monoclinic HfO$_2$, In–vacancy defect pair (In$_{\mathrm{Hf}}$–V$_{\mathrm{O}}$), on the O site with 3 Hf neighbours at a mean 2.08 Å, net spin 1 μB at charge 0 and 0 μB at charge -1
functional: HSE
remark: one charge is never the lowest (negative U); the host also self-traps holes; such energies were too low in their lab check
vertical emission energy for radiative hole capture at charge state -1: 1.81 eV
vertical photoionization energy for hole emission from charge state 0: 4.80 eV